[r2SCAN+U] CrCsF3 (P4/mbm, #127): ρ = 4.77 g/cm3, energy above the lowest-energy combination of other phases = 41 meV atom⁻¹
[r2SCAN+rVV10] ScTl2RbF6 (Fm-3m, #225): formation energy = -3.1 eV atom⁻¹
[PBE] Ca8Ge (Fm-3m, #225): ρ = 1.78 g/cm3, energy above the lowest-energy combination of other phases = 89 meV atom⁻¹, cohesive energy of the solid = 2.23 eV atom⁻¹, DOS(EF) = 1.37 per eV per atom
[r2SCAN+rVV10] Ta9C8S2 (R-3m, #166): formation energy = -0.8 eV atom⁻¹
[r2SCAN+D4] S4B2Br8 (P-1, #2): total magnetic moment per atom = 0.0 Bohr magnetons per atom
[r2SCAN] PrMn2Sb3O12 (P3): formation energy = -2.0 eV atom⁻¹
[r2SCAN] Mn5NiLa2O12 (Immm, #71): ρ = 6.09 g/cm3, energy above the lowest-energy combination of other phases = 84 meV atom⁻¹, cohesive energy of the solid = 5.53 eV atom⁻¹, DOS(EF) = 0.11 per eV per atom
[r2SCAN+rVV10] AgCuS (Cmcm): formation energy = -0.2 eV atom⁻¹
[PBE] CoMn (Pm-3m, #221): ρ = 8.14 g/cm3, energy above the lowest-energy combination of other phases = 11 meV atom⁻¹, cohesive energy of the solid = 4.47 eV atom⁻¹, DOS(EF) = 0.85 per eV per atom
[r2SCAN] Ta3TmO6 (R32, #155): formation energy = -3.0 eV atom⁻¹
[r2SCAN] IrMgSc2 (Fm-3m, #225): mean atomic volume = 19 Å^3/atom
[r2SCAN+rVV10] Bi2PbO4Br2 (C2/c, #15): formation energy = -1.1 eV atom⁻¹
[r2SCAN+rVV10] TlRbS2 (I-4m2, #119): mean atomic volume = 28 Å^3/atom
[HSE06] Pb2BO3Br (P321, #150): mean atomic volume = 21 Å^3/atom
[PBE] SnCo2Mg (Fm-3m, #225): ρ = 7.58 g/cm3, energy above the lowest-energy combination of other phases = 43 meV atom⁻¹, cohesive energy of the solid = 3.73 eV atom⁻¹, DOS(EF) = 0.40 per eV per atom
[r2SCAN] SnIr2LaGe (P4/nmm, #129): ρ = 11.82 g/cm3, energy above the lowest-energy combination of other phases = -20 meV atom⁻¹, cohesive energy of the solid = 5.86 eV atom⁻¹, DOS(EF) = 0.46 per eV per atom
[r2SCAN+U] Pd2MnNaO6 (C2/m, #12): ρ = 4.82 g/cm3, energy above the lowest-energy combination of other phases = 35 meV atom⁻¹
[r2SCAN+rVV10] Rb3Cr2H9 (R3m): maximum magnetic moment on an individual atom = 2.05 Bohr magnetons, saturation magnetic polarisation Js = 0.00 T, energy change from FM to the most stable non-FM ordering = -171 meV per magnetic atom
[r2SCAN] antiperovskite CdNi3N: shear modulus of elasticity = 74 GPa, E-modulus = 198 GPa
[r2SCAN] ReRuO4 (C2/m, #12): mean atomic volume = 11 Å^3/atom
[HSE06] Li8Sb2O9 (P-1, #2): calculated energy band gap = 4.5 eV
[HSE06] Na8K2O5 (R-3m, #166): calculated energy band gap = 2.6 eV
[r2SCAN] TcLi2Cl6 (P-31m, #162): mean atomic volume = 21 Å^3/atom
[r2SCAN] TlOF (Pnma, #62): ρ = 10.63 g/cm3, cohesive energy of the solid = 3.32 eV atom⁻¹; vs expt.: TlOF (cubic, I213): density = 9.9 g/cm³